DFT results

monoclinic La₄GeSeS₂ (P2/m) | r2SCAN+rVV10 | reflectivity for light of wavelength 450 nm: 25 % | reflectivity for light of wavelength 550 nm: 26 % | reflectivity for light of wavelength 633 nm: 30 % | reflectivity for light of wavelength 650 nm: 31 %
monoclinic Ta₄W₅Mo₄ (C2/m) | r²SCAN | reflectivity for light of wavelength 450 nm: 54 % | reflectivity for light of wavelength 550 nm: 57 % | reflectivity for light of wavelength 633 nm: 59 % | reflectivity for light of wavelength 650 nm: 60 %
cubic La₄AsSe₃ (Pm3̄m) | r2SCAN+rVV10 | reflectivity for light of wavelength 450 nm: 19 % | reflectivity for light of wavelength 550 nm: 20 % | reflectivity for light of wavelength 633 nm: 13 % | reflectivity for light of wavelength 650 nm: 11 %
orthorhombic YAl (Cmcm) | r²SCAN | reflectivity for light of wavelength 450 nm: 50 % | reflectivity for light of wavelength 550 nm: 54 % | reflectivity for light of wavelength 633 nm: 57 % | reflectivity for light of wavelength 650 nm: 58 %
trigonal HfTi₃Sb₂As₂ (P3m1) | r²SCAN | reflectivity for light of wavelength 450 nm: 48 % | reflectivity for light of wavelength 550 nm: 47 % | reflectivity for light of wavelength 633 nm: 48 % | reflectivity for light of wavelength 650 nm: 48 %
tetragonal Ba₂ZnIn (P4/mmm) | r²SCAN | reflectivity for light of wavelength 450 nm: 62 % | reflectivity for light of wavelength 550 nm: 64 % | reflectivity for light of wavelength 633 nm: 60 % | reflectivity for light of wavelength 650 nm: 60 %
rhombohedral La₂Rh₂Zn₁₅ (R3̄m) | r²SCAN | reflectivity for light of wavelength 450 nm: 59 % | reflectivity for light of wavelength 550 nm: 63 % | reflectivity for light of wavelength 633 nm: 64 % | reflectivity for light of wavelength 650 nm: 65 %
hexagonal SrRh₂Ga₃ (P6/mmm) | r²SCAN | reflectivity for light of wavelength 450 nm: 44 % | reflectivity for light of wavelength 550 nm: 43 % | reflectivity for light of wavelength 633 nm: 39 % | reflectivity for light of wavelength 650 nm: 42 %